At the HSE06-D3//r2SCAN+rVV10 level, O/α-Al₂O₃(0001) (bare surface) (coverage 0.73 per nm²) (remark: not checked against measurements) shows an adsorption energy (negative if bound) of -1.78 eV and an adsorption energy using one-half the total energy of free O₂ as the zero of 0.94 eV. At the HSE06-D3//r2SCAN+rVV10 level, HCOOH adsorbed on CH₃-terminated Si(111), with one CH₃ on each top Si atom (coverage 0.87 per nm², intact) (remark: not checked against measurements) shows an adsorption energy (negative if bound) of -0.22 eV. According to r2SCAN+rVV10, CF2 adsorbed on bare Ru(0001) (coverage 0.99 per nm², intact) (remark: this method missed its lab check) has an adsorption energy (negative if bound) of -2.90 eV. At the r2SCAN+rVV10 level, SiMe4 adsorbed on bare NiAl(110) (coverage 1.08 per nm², intact) (remark: this method missed its lab check) shows an adsorption energy (negative if bound) of -0.35 eV. According to rev-vdW-DF2//r2SCAN+rVV10, SiF₂ on a suspended single layer of MoS₂ (coverage 0.72 per nm², intact) (remark: not checked against measurements) has an adsorption energy (negative if bound) of -0.30 eV. According to RPBE//rev-vdW-DF2, RuF3 adsorbed on Al-terminated RuAl(100) precovered with 11.2 F per nm² (1.07 nm² cell) (remark: the same calculation in rev-vdW-DF2 missed its lab check on clean surfaces; the surface itself rearranges; the layer rearranges into a higher form than its reference, and a lower one may exist) has an adsorption energy E_ads (negative = bound) of -1.98 eV. At the rev-vdW-DF2//r2SCAN+rVV10 level, hexafluoroacetylacetone (enol) adsorbed on dried amorphous SiO2, with strained, exposed Si and 1.4 free OH per nm² (coverage 0.69 per nm², intact) (remark: the same calculation in r2SCAN+rVV10 missed its lab check; one small patch, and a learned potential made the glass; the surface is metastable, as it has a lower form; at best metastable, as a reacted form is lower in r2SCAN+rVV10) shows an adsorption energy (negative if bound) of -0.74 eV. According to r2SCAN+rVV10, SiCl₄ adsorbed on β-Si₃N₄(0001) carrying 6.0 F atoms and 6.0 NH groups per square nanometre (coverage 0.67 per nm², intact) (remark: not checked against measurements) has an adsorption energy (negative if bound) of -0.39 eV. At the rev-vdW-DF2 level, RhCp(CO)2 adsorbed on Al/Rh-terminated RhAl(110) (remark: this method missed its lab check) shows an adsorption energy E_ads (negative = bound) of -2.64 eV and an E_f (vs. Rh(s), CH₄(g), H₂O(g), H₂(g)) of 7.52 eV. At the rev-vdW-DF2 level, C2H6 adsorbed on bare Ni(111) (coverage 1.20 per nm², intact) (remark: the same calculation in r2SCAN+rVV10 missed its lab check) shows an adsorption energy (negative if bound) of -0.24 eV. According to HSE06-D3//r2SCAN+rVV10, SiH2Cl2 adsorbed on bare β-Ga2O3(010) (coverage 0.73 per nm², intact) (remark: not checked against measurements; the surface is metastable, as it has a lower form; at best metastable, as a reacted form is lower in r2SCAN+rVV10) has an adsorption energy (negative if bound) of -2.17 eV. According to rev-vdW-DF2, benzaldehyde adsorbed on bare W(110) (coverage 0.88 per nm², intact) (remark: the same calculation in r2SCAN+rVV10 missed its lab check) has an adsorption energy (negative if bound) of -4.27 eV. According to RPBE//rev-vdW-DF2, CO₂/CoSi₂(110) with mixed Co/Si termination (remark: the same calculation in rev-vdW-DF2 missed its lab check) has an adsorption energy E_ads (negative = bound) of 0.19 eV and a formation energy w.r.t. H₂O(g) + CH₄(g) + H₂(g) of 2.21 eV. According to RPBE//rev-vdW-DF2, SiF₃N(CH₃)₂* on Si-terminated C54-TiSi₂(111) (remark: the same calculation in rev-vdW-DF2 missed its lab check) has an adsorption energy E_ads (negative = bound) of 0.23 eV and a formation energy with gas-phase CH₄, NH₃, SiH₄, HF and H₂ molecules as reference of -1.42 eV. At the rev-vdW-DF2//r2SCAN+rVV10 level, octafluorocyclobutane adsorbed on hydroxylated monoclinic ZrO2(-111), with 4.5 bridging OH per nm² (coverage 0.75 per nm², intact) (remark: not checked against measurements) shows an adsorption energy (negative if bound) of -0.42 eV. According to rev-vdW-DF2//r2SCAN+rVV10, SiMe3(NMe2) adsorbed on GaN(0001), with NH2 on three in four of the top Ga atoms and NH3 on the rest (coverage 0.95 per nm², intact) (remark: not checked against measurements; the slab has an unscreened polarization field) has an adsorption energy (negative if bound) of -0.52 eV. According to rev-vdW-DF2//r2SCAN+rVV10, EtCOOH adsorbed on hydroxylated anatase TiO2(001), with 4.7 terminal OH per nm² (coverage 0.78 per nm², intact) (remark: not checked against measurements; the real surface's reconstruction is left out) has an adsorption energy (negative if bound) of -0.70 eV. According to rev-vdW-DF2, HF adsorbed on Mo(111) (remark: this method missed its lab check) has an adsorption energy E_ads (negative = bound) of -0.53 eV. At the r2SCAN+rVV10//rev-vdW-DF2 level, Al(acac)I2 adsorbed on Al/Co-terminated CoAl(110) (acac: acetylacetonate) (remark: the same calculation in rev-vdW-DF2 missed its lab check; an adsorbate has partly split; some starts fell apart, so it may be short-lived; the slab's lower magnetic state isn't used) shows an adsorption energy E_ads (negative = bound) of -3.74 eV and a formation energy E_f with respect to solid aluminum and gaseous CH₄, H₂O, HI and H₂ of -1.87 eV. According to r2SCAN+rVV10, HF/Ge(100)-(2×1)-Cl (one Cl bonded to each dimer atom) (coverage 0.78 per nm², intact) (remark: not checked against measurements) has an adsorption energy (negative if bound) of -0.45 eV. According to RPBE-D3//r2SCAN+rVV10, Hf(NMe2)4 adsorbed on bare Si0.5Ge0.5(100), with buckled dimers (p(2×2)) (coverage 0.82 per nm², intact) (remark: the same calculation in r2SCAN+rVV10 missed its lab check; one random arrangement of the alloy; a bond of the surface opens) has an adsorption energy (negative if bound) of -3.13 eV. According to RPBE//rev-vdW-DF2, CH₃ on the Si-terminated PtSi(011) surface (axes b < a < c) (remark: the same calculation in rev-vdW-DF2 missed its lab check) has an adsorption energy E_ads (negative = bound) of -2.65 eV and a ΔEf [CH₄(g)/H₂(g) reference] of -0.28 eV. According to optB88-vdW//rev-vdW-DF2, CH₃C(CH₂)CH₃ adsorbed on the Cu(111) surface (remark: the same calculation in rev-vdW-DF2 missed its lab check) has an adsorption energy E_ads (negative = bound) of -0.60 eV and a ΔEf [CH₄(g)/H₂(g) reference] of 2.67 eV. According to ωB97M-V//r2SCAN+rVV10, BuSH adsorbed on bare Cu2O(111) (coverage 0.81 per nm², intact) (remark: not checked against measurements) has an adsorption energy (negative if bound) of -1.89 eV.